Simulation summary

compound & space group & system & functional & remark & result \\
\hline
Ba-Ir-Pd-In compound BaIrPdIn₂ & P4/nmm, no. 129 & (100) surface plane, thickness t = 7.0 Å & HSEsol+SOC & - & density of states within about 0.2 eV of the Fermi level 0.558 states/eV per atom \\
MnSeF & P3m1, no. 156 & two-dimensional structure, layer count 1 & rVV10 & - & density of states within about 0.2 eV of the Fermi level 0.344 states/eV per atom; spin polarisation near the Fermi level 99.74 %; largest spin moment on one atom 3.788 μB \\
Y-Pt-Ni compound Y₃Pt₂Ni & P2₁/m, no. 11 & (010) surface plane, thickness t = 8.7 Å & HSE06 & - & density of states within about 0.2 eV of the Fermi level 0.481 states/eV per atom \\
Hf-Ni-Sn compound Hf₄NiSn & P4/mcc, no. 124 & (101) surface plane, thickness t = 4.2 Å & r2SCAN & - & density of states within about 0.2 eV of the Fermi level 0.835 states/eV per atom \\
Ni3Cu & C2/m & (010) surface, 3.7 Å film & HSE06 & doubtful: the run may have ended in a false, metastable or unconverged electronic or spin state & density of states within about 0.2 eV of the Fermi level 0.223 states/eV per atom; spin polarisation near the Fermi level -11.03 %; largest spin moment on one atom 1.045 μB \\
sodium lithium cobalt hydride Na₂LiCoH₆ & - & (110)-oriented film, about 7 Å thick, with chlorine in place of the outermost hydrogen & r2SCAN & doubtful: the cell's symmetry or starting geometry may have kept it from a lower structure & density of states within about 0.2 eV of the Fermi level 0.237 states/eV per atom \\
ordered W₁.₅Mo₀.₅Cr(110) slab & P4/mmm, no. 123 & thickness t = 6.5 Å & HSE12+SOC & - & density of states within about 0.2 eV of the Fermi level 0.511 states/eV per atom \\
Ti-Nb compound Ti₂Nb & I4/mmm, no. 139 & - & PBEsol & - & density of states within about 0.2 eV of the Fermi level 1.616 states/eV per atom; mean Fermi velocity 2.839 10⁵ m/s \\
Sr-Cu-Zn compound SrCuZn₃ & Cmcm, no. 63 & (100) surface plane, thickness t = 9.0 Å & HSEsol & - & density of states within about 0.2 eV of the Fermi level 0.453 states/eV per atom \\
Mg-Y-Pd compound Mg₂YPd & Cmcm, no. 63 & - & r2SCAN & - & density of states within about 0.2 eV of the Fermi level 0.531 states/eV per atom \\
titanium vanadium carbide TiVC & I4̄m2, no. 119 & (100) surface plane, thickness t = 8.2 Å & PBEsol & - & density of states within about 0.2 eV of the Fermi level 0.697 states/eV per atom \\
Ca-Au-Zn compound CaAuZn₂ & Cmcm, no. 63 & - & HSE06 & - & density of states within about 0.2 eV of the Fermi level 0.466 states/eV per atom \\